Calculated properties

| crystal | symmetry | case | method | remark | result |
|---|---|---|---|---|---|
| VPd5Au2 | I4/mmm | (100) surface, 5.9 Å film | GGA-PBEsol | - | calculated energy gap 0.00 eV |
| monoclinic ordered RbNaCdTe0.5Se1.5 | Pm | - | vdW-DF-cx | - | formation enthalpy -1.00 eV/atom |
| hexagonal Ti5Ge3 | P63/mcm | Pt_{Ti} defect (8-fold site), 1/20 substitution | GGA-PBEsol | - | DOS near EF (about ±0.4 eV) 0.789 states/eV per atom |
| Sr3Cu2Fe2As4 | P-3m1 | neutral Fe-on-Cu antisite, 33-atom cell, from the pure elements | GGA-PBEsol | - | ΔEf 1.25 eV |
| orthorhombic YMnB4 | Pbam | Ti_{Mn} defect, 1/8 substitution | GGA-PBEsol | - | DOS near EF (about ±0.4 eV) 0.285 states/eV per atom; spin polarisation of the electronic states near the Fermi level 11.48 %; net spin magnetisation per cell 4.838 Bohr magnetons; largest local spin magnetic moment μ_spin 0.983 Bohr magnetons |
| Y3Sc2In2N7 | Imm2 | neutral N vacancy (site 2 of 7), 28-atom cell, from the pure elements | BLYP | doubtful: it includes the strain energy of another functional's geometry | ΔEf 2.14 eV |
| monazite-type SrSeO4(001) | - | 6.9 Å thick film | GGA-PBEsol | - | surface energy 0.34 J m-2 |
| rhombohedral MnIr2Al4(0001) | R-3m | 13.4 Å thick film | MACE-MPA-0 (machine-learned potential) | - | surface energy 1.62 J m-2 |
| tetragonal Zr2FeSi2 | P4/mbm | - | GGA-PBEsol | - | lowest q = 0 optical phonon frequency ν_opt (minus sign if imaginary) 48.89 cm-1 |
| monoclinic TiSn3SSe7 | Pm | Sb_{Se} defect (site 3 of 7), 1/14 substitution | rVV10 | - | DOS near EF (about ±0.4 eV) 0.280 states/eV per atom |
| monoclinic Ti4CoNi3Si4 | Pm | - | OFR2 | doubtful: it includes the strain energy of another functional's geometry | formation enthalpy -0.84 eV/atom |
| orthorhombic MoPAs(010) | Cmc21 | 11.5 Å thick film | DFT-LDA | - | DOS near EF (about ±0.2 eV) 0.348 states/eV per atom |
| tetragonal CrN(101) | I4/m | 8.5 Å thick film | GGA-PBEsol | - | average nearest-neighbor distance ⟨dNN⟩ 1.791 Å; extent of the slab's atomic coordinates along the surface normal 7.403 Å; closest atom–atom distance 1.758 Å |
| tetragonal InAl2NP2(100) | I-4m2 | 7.5 Å thick film | HSE | - | calculated energy gap 1.35 eV |
| monoclinic LaThPt4Si4 | C2/m | O_{i}^0 defect, pure-element reservoirs, 30-atom supercell | GGA-PBEsol | - | ΔEf -2.79 eV |
| orthorhombic Ru2PtCuAl2(100) | Cmmm | 8.3 Å thick film | BLYP | - | surface energy 1.59 J m-2 |
| PbFe2HfO6 | Pmn21 | (010) surface, 11.1 Å film | MS-B86bl | not the ground state | largest local spin magnetic moment μ_spin 4.105 Bohr magnetons |
| monoclinic Ti2Ta2Nb2C3(001) | C2/m | 14.5 Å thick film | r²SCAN | doubtful: it includes the strain energy of another functional's geometry | surface energy 2.56 J m-2 |
| cubic TaCo2In(110) | Fm-3m | 8.6 Å thick film | r²SCAN | - | DOS near EF (about ±0.2 eV) 0.617 states/eV per atom; spin polarisation of the electronic states near the Fermi level -5.40 %; largest local spin magnetic moment μ_spin 1.202 Bohr magnetons |
| orthorhombic ordered Pd5SnTe1.5Se0.5 | Amm2 | - | rev-vdW-DF2 | - | formation enthalpy -0.41 eV/atom |
| tetragonal CdZn2SSe2 | I-4m2 | - | Stillinger-Weber (force field) | - | elastic stiffness coefficient c44 41.63 GPa; Poisson's ratio (Voigt–Reuss–Hill average) 0.293; longitudinal wave velocity of the polycrystalline aggregate 4.768 km s⁻¹; shear sound speed (polycrystalline) 2.580 km s⁻¹; Debye temperature from elastic wave velocities 299.7 K |
| tetragonal RuIrCu(110) | P4/nmm | 7.6 Å thick film | HSE | - | calculated energy gap 0.00 eV |
| rhombohedral YNi2Ga | R-3m | - | r²SCAN | - | V/N 16.5 Å^3/atom |
| Ba2CaTcO6 | I4/m | - | HSE | - | DOS near EF (about ±0.4 eV) 0.469 states/eV per atom |